Simulation summary

KAu(IO₃)₄ (space group C2); r²SCAN; stiffness coefficient c46 -1.8 GPa